At the DD-RSH-CAM level, the B interstitial in AlSb shows a nearest-neighbour B–Al distance, charge state -2 of 2.09 Å.